Computed values

Task: estimate the r2SCAN meta-GGA result for an O atom (neighbours Ga at 1.84 Å (which has 4 O), Ga at 1.84 Å (3 O), Zn at 2.24 Å (6 O); 3.64 Å from the defect) at an O vacancy (charge +1; the missing O was bonded to 2 Ga and 1 Zn; nearest metals Zn at 1.9 Å, Ga at 2.1 Å, Ga at 2.3 Å, Ga at 3.5 Å and Zn at 3.8 Å) in a-GaZnO (Ga:Zn = 2:1) (remark: not checked against measurements; a learned potential made the glass; this form is never the stable one in HSE06).
Answer: ¹⁷O a_iso -26.8 MHz, ¹⁷O hyperfine principal value (smallest in magnitude) -14.7 MHz, intermediate-magnitude principal value of the ¹⁷O hyperfine tensor -15.4 MHz and ¹⁷O hyperfine tensor eigenvalue of greatest magnitude -50.4 MHz

Task: estimate the DD-r2SCAN result for phosphorus replacing oxygen (P_O) in alpha-Al₂O₃ (R-3c) (spin state with total moment 1 μB for defect charge 0 and 0 μB for defect charge -1) (remark: such barriers missed their lab check, and real ones can be far lower).
Answer: classical activation energy for electron capture at charge 0, from the CC diagram 2.33 eV and electron capture barrier from Marcus theory (initial charge state 0) 2.34 eV

Q: What does HSE06 on r2SCAN geometries give for an extra Al atom in fluorosilicate glass (SiOF) with 7% F (mean of per-cell minimum-energy sites) (remark: not checked against measurements; the glass is a bond-switching model)?
A: The E(3+/+) - E_VBM is 2.59 eV and the E(+/0) - E_VBM is 4.99 eV.

Task: estimate the harmonic transition-state theory on rev-vdW-DF2 result for the breakup of surface-bound SiCl₃I into surface-bound SiCl₃ and I fragments on (021)-oriented, Si-terminated C49 TiSi₂ (crystal axes chosen so that a < c < b) (remark: this method missed its lab check on barriers).
Answer: 200 °C forward rate constant, log10(k/s⁻¹) 11.9, 300 °C forward rate constant, log10(k/s⁻¹) 12.1, 400 °C forward rate constant, log10(k/s⁻¹) 12.2, log10 of the backward rate constant in site⁻¹ s⁻¹ at 300 °C and unit coverages -1.0 and common logarithm of the reaction probability per molecule striking the surface from the gas at 300 °C -1.3

Q: What does RPBE on r2SCAN geometries give for Cu impurity in tetragonal TiAl₃ (I4/mmm) (rich conditions defined by equilibrium with the elemental solids or by vacancy formation energies falling to zero, other intermetallic or compound phases disregarded) (remark: the same calculation in r2SCAN missed its lab check; this route is in doubt)?
A: The equilibrium activation energy for diffusion by the Al vacancy mechanism, relative to its most stable site (Ti-rich limit) is 2.76 eV and the equilibrium activation energy for diffusion by the Al vacancy mechanism, relative to its most stable site (Al-rich limit) is 3.62 eV.

Q: What does transition-state theory on optB88-vdW//r2SCAN+rVV10 give for the reaction O-[C3H9Si]* + CoCp2 → O-Co(C5H5)* + [C3H9Si]C5H5 (CoCp2 = bis(cyclopentadienyl)cobalt) at a full inhibitor layer of (dimethylamino)trimethylsilane (bound by SiMe3(NMe2) + H* → SiC3H9* + C2H7N; 2.8 per nm²), less one molecule per cell, on a-SiO₂ with an OH site density of 4.1 sites/nm² (supercell area 1.45 nm², p_gas = 10 Pa) (remark: not checked against measurements; a structure isn't fully relaxed; from a constrained structure, not a true saddle; one patch of a glass that a learned potential made; the slab has a lower form; with estimated vibrations)?
A: The log10 of the surface reaction rate constant relative to the adsorbed state, k in s⁻¹, T = 250 °C is -19.4.

Task: estimate the harmonic transition-state theory on rev-vdW-DF2 result for the reaction RuO4* → RuO3* + O* on Al-terminated RuAl(100) precovered with 2.8 CH3CH(CH2)CH3 per nm² (1.07 nm² of surface per periodic cell) (remark: this method missed its lab check on clean surfaces' barriers; the surface itself rearranges; the layer rearranges into a higher form than its reference, and a lower one may exist; the barrier may be too high, as the path starts above the reactants' lowest state; no saddle, and the path may rise further; may be too fast, as any rise to the separated fragments isn't counted).
Answer: 200 °C forward rate constant, log10(k/s⁻¹) 6.1, 300 °C forward rate constant, log10(k/s⁻¹) 7.4 and 400 °C forward rate constant, log10(k/s⁻¹) 8.3

Task: estimate the LC-ωPBE-D3(BJ)/SMD//B3LYP-D4 with no outer waters and a literature proton hydration energy result for the aqueous acid–base equilibrium C₁₀H₁₇N₂O₈⁺ ⇌ H⁺ + C₁₀H₁₆N₂O₈ (ligand, in any protonation state: ethylenediaminetetraacetate) (remark: the same calculation in ωB97M-V/SMD missed its lab check; the method's mean absolute error on like measurements is 3.8 log units).
Answer: pK_a at 25 °C 2.6

Task: estimate the scalar-relativistic r2SCAN result for a free pair of neutral hafnium and tantalum atoms (lowest-energy spin-unrestricted solution found).
Answer: net number of unpaired spins at a separation of 1.5 Å 1, net number of unpaired spins at a separation of 1.6 Å 1, net number of unpaired spins at a separation of 2 Å 3 and net number of unpaired spins at a separation of 2.2 Å 3

Q: What does ωB97M-V/SMD//B3LYP-D4 with no outer waters give for [Ir(NH₃)₄(H₂O)₂]4+ (solvent: water) (octahedral coordination, spin doublet)?
A: The Ir partial atomic charge (IAO) is 1.64 e, the average net charge per ammonia ligand from IAO population analysis is 0.42 e, the mean q_IAO per H₂O ligand is 0.34 e, the q_IAO(most positive H) is 0.480 e and the Ir spin population is 0.86.

Q: What does HSE06 ΔSCF on r2SCAN geometries give for an O atom (neighbours Ga at 1.82 Å (which has 4 O), Ga at 1.84 Å (4 O), In at 2.23 Å (6 O); 2.35 Å from the defect) at interstitial H (charge -1; as H on metal; nearest metals Ga at 1.6 Å, Zn at 2.0 Å, Ga at 2.7 Å, Ga at 2.8 Å and Zn at 3.0 Å) in amorphous phase of InGaZnO₄ (3 K/ps quench) (remark: not checked against measurements; a learned potential made the glass; usually not the lowest form at this charge; without the cell's charged background, about 0.2 eV higher per unit of positive charge)?
A: The O 1s binding energy relative to the average for oxygen in the defect-free film is 0.00 eV.

Q: What does r2SCAN+rVV10 give for the reaction Ti* + 4 F* + 4 Hacac(g) → Ti vacancy + Ti(acac)4(g) + 4 HF(g) at a top Ti atom (originally bonded to 4 O and 2 F) on anatase TiO₂(101) fluorinated to 10.3 F per nm² (simulation cell with a 1.16 nm² cross-section parallel to the surface) (remark: this method missed its lab check on which materials etch)?
A: The total reaction energy per atom removed is 5.06 eV.